## Si₃N₄ on polar GaN surfaces, N atom (bonded to 3 Si at 1.68 to 1.81 Å; 2.8 Å from the defect's centre; 5.1 Å into the amorphous Si3N4 from the interface at the Ga face (0001) of GaN) at an N dangling bond (backed by two Si) (charge -1; 3.2 Å into the amorphous Si3N4 from the interface at the Ga face (0001) of GaN) in a stack
HSE06 results
remark: one small model of the interface; the defect has rebonded away from its first site
nitrogen partial atomic charge (IAO scheme, ground state): -1.10 e